{"formula": "the gas-phase ion-pair formation e⁻ + SnMe3(CH2Ph) → SnMe2(CH2Ph)⁺ + CH3⁻ + e⁻", "xc": "r2SCAN-D4//ωB97X-D3(BJ)", "remark": "not checked against measurements", "thermochemical threshold energy at 0 K [eV]": 8.87}
{"formula": "gas-phase EI fragmentation pathway WCl₅(NH₂) + e⁻ → WCl₄(NH₂) + Cl⁺ + 2e⁻", "xc": "PBE0-D3(BJ)//ωB97X-D3(BJ)", "remark": "not checked against measurements", "thermochemical threshold energy at 0 K [eV]": 14.92}
{"formula": "F atom elimination from NbF₂Cl upon gas-phase electron capture to leave the NbFCl⁻ anion", "xc": "B2GP-PLYP-D3(BJ)//ωB97X-D3(BJ)", "remark": "not checked against measurements; a ground state's spin is unsure", "thermochemical threshold energy at 0 K [eV]": 4.73}
{"formula": "gas-phase ion-pair formation e⁻ + Ga(acac)2 → Ga(acac)⁺ + acac⁻ + e⁻", "case": "acac: acetylacetonato", "xc": "r2SCAN-D4//ωB97X-D3(BJ)", "remark": "not checked against measurements", "thermochemical threshold energy at 0 K [eV]": 7.26}
{"formula": "gas-phase EI fragmentation pathway SeOCl₂ + e⁻ → SeOCl + Cl⁺ + 2e⁻", "xc": "r2SCAN-D4//ωB97X-D3(BJ)", "remark": "not checked against measurements", "thermochemical threshold energy at 0 K [eV]": 15.30}
{"formula": "electron-induced heterolytic dissociation InF₃(CO) → InF₃⁻ + CO⁺ in the gas phase", "xc": "PBE0-D3(BJ)//ωB97X-D3(BJ)", "remark": "not checked against measurements", "thermochemical threshold energy at 0 K [eV]": 11.97}
{"formula": "gas-phase ion-pair formation e⁻ + AlMeCl → AlCl⁺ + CH3⁻ + e⁻", "xc": "CCSD(T)//ωB97X-D3(BJ)", "remark": "not checked against measurements", "thermochemical threshold energy at 0 K [eV]": 10.61}
{"formula": "gas-phase dissociative electron attachment e⁻ + GeEt4 → GeEt3 + C2H5⁻", "xc": "ωB97M-V//ωB97X-D3(BJ)", "remark": "not checked against measurements", "thermochemical threshold energy at 0 K [eV]": 3.52}
{"formula": "electron-induced dipolar dissociation of gaseous CBrI₂ into Br⁻ and CI₂⁺", "xc": "CCSD(T)//ωB97X-D3(BJ)", "remark": "not checked against measurements", "thermochemical threshold energy at 0 K [eV]": 7.25}
{"formula": "gas-phase ion-pair formation e⁻ + MoO2(acac)2 → MoO(acac)2⁺ + O⁻ + e⁻", "case": "acac: acetylacetonato", "xc": "ωB97M-V//ωB97X-D3(BJ)", "remark": "not checked against measurements", "thermochemical threshold energy at 0 K [eV]": 9.22}
{"formula": "the gas-phase ion-pair formation e⁻ + SiO(OH)2 → Si(OH)2⁺ + O⁻ + e⁻", "xc": "CCSD(T)//ωB97X-D3(BJ)", "remark": "not checked against measurements", "thermochemical threshold energy at 0 K [eV]": 13.46}
{"formula": "dissociative electron attachment to gas-phase GaH₂F yielding H⁻ and GaHF", "xc": "B2GP-PLYP-D3(BJ)//ωB97X-D3(BJ)", "remark": "not checked against measurements", "thermochemical threshold energy at 0 K [eV]": 2.76}
{"formula": "gas-phase dissociative electron attachment e⁻ + AlMe3(NH3) → AlMe2(NH3) + CH3⁻", "xc": "CCSD(T)//ωB97X-D3(BJ)", "remark": "not checked against measurements", "thermochemical threshold energy at 0 K [eV]": 3.61}
{"formula": "the gas-phase dissociative ionization e⁻ + GeF2Cl2 → GeF2Cl + Cl⁺ + 2 e⁻", "xc": "ωB97M-V//ωB97X-D3(BJ)", "remark": "not checked against measurements", "thermochemical threshold energy at 0 K [eV]": 16.89}
{"formula": "the gas-phase dissociative ionization e⁻ + AuMe(C2H4) → Au(C2H4)⁺ + CH3 + 2 e⁻", "xc": "B2GP-PLYP-D3(BJ)//ωB97X-D3(BJ)", "remark": "not checked against measurements", "thermochemical threshold energy at 0 K [eV]": 10.06}
{"formula": "gas-phase ion-pair formation e⁻ + 4-FC6H4NH2 → C6H4F⁺ (SMILES Fc1cc[c]cc1) + NH2⁻ + e⁻", "case": "parent molecule: 4-fluoroaniline", "xc": "ωB97M-V//ωB97X-D3(BJ)", "remark": "not checked against measurements", "thermochemical threshold energy at 0 K [eV]": 12.22}
{"formula": "gas-phase dissociative electron attachment e⁻ + SiCl2(NMe2)2 → SiCl(NMe2)2⁻ + Cl", "xc": "ωB97M-V//ωB97X-D3(BJ)", "remark": "not checked against measurements", "thermochemical threshold energy at 0 K [eV]": 3.28}
{"formula": "the gas-phase dissociative electron attachment e⁻ + IrF5 → IrF4 + F⁻", "xc": "CCSD(T)//ωB97X-D3(BJ)", "remark": "not checked against measurements; includes a large, rough spin-orbit shift", "thermochemical threshold energy at 0 K [eV]": -1.49}
{"formula": "the gas-phase ion-pair formation e⁻ + CrO2Cl(NH2) → CrO2(NH2)⁺ + Cl⁻ + e⁻", "xc": "CCSD(T)//ωB97X-D3(BJ)", "remark": "not checked against measurements; some of this molecule's thresholds have a large triples correction", "thermochemical threshold energy at 0 K [eV]": 9.06}
{"formula": "dissociative electron attachment to gas-phase HC₃N producing C₂H⁻ and CN", "case": "parent molecule: cyanoacetylene", "xc": "ωB97M-V//ωB97X-D3(BJ)", "remark": "not checked against measurements", "thermochemical threshold energy at 0 K [eV]": 3.75}
{"formula": "gas-phase reaction e + TaO(NH₂)₃ → NH₂⁺ + TaO(NH₂)₂ + 2e", "xc": "r2SCAN-D4//ωB97X-D3(BJ)", "remark": "not checked against measurements", "thermochemical threshold energy at 0 K [eV]": 15.38}
{"formula": "the gas-phase ion-pair formation e⁻ + Ge(SMe)4 → Ge(SMe)3⁺ + SMe⁻ + e⁻", "xc": "B2GP-PLYP-D3(BJ)//ωB97X-D3(BJ)", "remark": "not checked against measurements", "thermochemical threshold energy at 0 K [eV]": 7.61}
{"formula": "the gas-phase dissociative ionization e⁻ + MnH → Mn⁺ + H + 2 e⁻", "xc": "CCSD(T)//ωB97X-D3(BJ)", "remark": "not checked against measurements; a ground state's spin is unsure", "thermochemical threshold energy at 0 K [eV]": 8.97}
{"formula": "gas-phase dissociative electron attachment e⁻ + 4-MeOC6H4NH2 → C7H7O (SMILES COc1cc[c]cc1) + NH2⁻", "case": "parent molecule: 4-methoxyaniline", "xc": "B2GP-PLYP-D3(BJ)//ωB97X-D3(BJ)", "remark": "not checked against measurements", "thermochemical threshold energy at 0 K [eV]": 3.77}